Simulation summary

crystal; space group; functional; theoretical Eg (direct) [eV]
SrMg2H6; P4/mmm; PBE0; 4.467